Calculated properties

Calculations on RbBiTi2O6 (Amm2) with r2SCAN, of the electrons alone, at long wavelengths yield a refractive index of 2.200 and a linear birefringence of 0.086. With isotropic Eliashberg theory in PBEsol, we obtain for LiNb2B2 (P4/mbm) an isotropic Eliashberg Tc of 2.9 K. Calculations on Rb3InGaP3 (P-6) with r2SCAN+rVV10 yield a calculated density of 3.62 g/cc and a cohesive energy of 2.81 eV/atom. Calculations on NaSbBr4 (Pnna) with HSE06 yield a calculated E_gap of 3.28 eV. Calculations on TlCuO (Cmcm) with r2SCAN yield a calculated density of 8.29 g/cc, a decomposition energy (negative if stable) of 54 meV atom⁻¹ and a cohesive energy of 3.48 eV/atom. With r2SCAN+rVV10, we obtain for CaSb2Se2S2 (R-3m) a mean atomic volume of 25.5 Å3/atom. With r2SCAN, we obtain for KBeB3N4 (P-6m2) a mean atomic volume of 13.6 Å3/atom. With at 0 K, r2SCAN, we obtain for KSrSb (F-43m) a maximum clamped Pockels coefficient r^S of 3.34 pm/V, a clamped (n³r)_max of 41.7 pm/V and a largest clamped electro-optic figure of merit n³r/ε with ε along the field of 4.81 pm/V. Calculations on KAu2 (Fd-3m) with r2SCAN yield a r2SCAN square-wire resistivity ρ (w = 8 nm, T = 300 K) of 47.0 uOhm cm. Calculations on Ag2BrCl (Amm2) with HSE06 with spin-orbit coupling yield a calculated E_gap of 1.89 eV. With optB86b-vdW, we obtain for TaMoSe (P4/nmm) a net magnetization of 0.00 μB/atom. Calculations on NaAsTe2 (R-3m) (temperature: 300, carriers: holes, doping: 19) with strained cells' stresses (r2SCAN+rVV10) yield an AMSET input longitudinal modulus of 68 GPa.